Crystal, Symmetry, Case, Theory, AMSET thermopower at n = 10¹⁹ cm⁻³ and T = 300 K [uV/K], "AMSET-calculated power factor (PF) at 300 K, maximised over electron concentration [μW/(cm K²)]", Maximum n-type power factor along the best axis at 300 K (AMSET) [μW/(cm K²)], "n-type power factor anisotropy at 300 K (AMSET, best-axis peak over worst-axis value at the same doping)", Maximum figure of merit zT under electron doping at 300 K using an assumed lattice thermal conductivity
Co₄Ge₃Sb₆Te₃, R3̄, "temperature: 300, bands: hse06, carriers: electrons, doping: 19", "AMSET without the carriers' screening of phonons (r²SCAN's bands fitted to HSE06's, with spin-orbit coupling)", -435, 62.7, 65.7, 1.2, 1.01
BaSnGeAs₂, P4₂mc, "temperature: 300, bands: hse06, carriers: electrons, doping: 19", "AMSET without the carriers' screening of phonons (r²SCAN's bands fitted to HSE06's, with spin-orbit coupling)", -280, 16.4, 22.7, 5.6, 0.34
AlGeO₂N, Cc, "temperature: 300, bands: hse06, carriers: electrons, doping: 19", "AMSET (r²SCAN's bands fitted to HSE06's, with spin-orbit coupling)", -140, 3.8, 4.5, 1.4, 0.10
Sr₄Sb₂Te, I4̄2d, "temperature: 300, bands: hse06, carriers: electrons, doping: 19", "AMSET without the carriers' screening of phonons (r²SCAN's bands fitted to HSE06's, with spin-orbit coupling)", -456, 11.8, 17.2, 2.0, 0.31
CuZnAuSiTe4, I-4, "temperature: 300, bands: hse06, carriers: electrons, doping: 19", "AMSET without the carriers' screening of phonons (r²SCAN's bands fitted to HSE06's, with spin-orbit coupling)", -140, 11.3, 12.8, 1.5, 0.23